Computed values

Compound & Space group & Case & Functional & Remark & Result \\
\hline
Rb2PdSSe & Cmc21 & - & GGA-PBEsol & - & arithmetic mean of the Voigt and Reuss shear moduli 10.43 GPa; Young's modulus (Voigt–Reuss–Hill average) 28.17 GPa; Poisson's ratio from the Hill-averaged bulk and shear moduli 0.351; longitudinal sound velocity v$_{l}$ (polycrystalline) 3.139 km s⁻¹; polycrystalline transverse sound velocity 1.505 km s⁻¹ \\
LaPt$_{3}$Al$_{2}$ (1 1 0) & Cmcm, orthorhombic & 12.7 Å thick film & SCAN+rVV10 & - & vacuum work function 3.89 eV \\
Ir$_{2}$CoPt & P4mm, tetragonal & - & PET-OMat-S (machine-learned potential) & - & stiffness matrix element C44 159.3 GPa; Poisson's ratio from the Hill-averaged bulk and shear moduli 0.248; longitudinal sound velocity v$_{l}$ (polycrystalline) 4.690 km s⁻¹; polycrystalline transverse sound velocity 2.715 km s⁻¹; Debye temperature (elastic) 372.9 K \\
Li2PbF6 & R3 & neutral Li interstitial, 36-atom cell, from the pure elements & HSE06 & - & E$_{form}$ -3.70 eV \\
Ni$_{3}$PtTiSi$_{3}$ & Cmm2, orthorhombic & - & HSE03 & - & near-Fermi-level density of states (DOS, window half-width ≈ 0.4 eV) 0.338 states/eV per atom \\
BaPd4Bi2 & P42/mnm & Cd substituting for Bi, 1 in 8 & GGA-PBEsol & - & ΔE$_{sub}$ 0.27 eV \\
Ru$_{4}$Co$_{5}$ & I4/mmm, tetragonal & - & r²SCAN & - & calculated VBM–CBM gap 0.00 eV \\
Mg$_{2}$Pd$_{3}$Sb & P-3m1, trigonal & - & LAK & - & near-Fermi-level density of states (DOS, window half-width ≈ 0.4 eV) 0.339 states/eV per atom \\
TiV8Mo3 & P3m1 & Mn substituting for V (site 1 of 4), 1 in 24 & MACE-MPA-0 (machine-learned potential) & - & ΔE$_{sub}$ -0.80 eV \\
Zr2V3W & R-3m & Nb substituting for Zr, 12.5% Nb & r²SCAN & - & length of lattice vector a 5.297 angstrom; length of lattice vector c 12.44 angstrom; mean distance between the dopant and its 16 nearest neighbours 3.070 angstrom; change in cell volume per atom -1.033 % \\
Ge$_{3}$Te$_{4}$ & R-3m, rhombohedral & - & LDA & doubtful & near-Fermi-level density of states (DOS, window half-width ≈ 0.2 eV) 0.544 states/eV per atom \\
AuAl & Pnma, orthorhombic & Tl substitutional on Al, with 6.25% thallium & r²SCAN & - & near-Fermi-level density of states (DOS, window half-width ≈ 0.4 eV) 0.237 states/eV per atom \\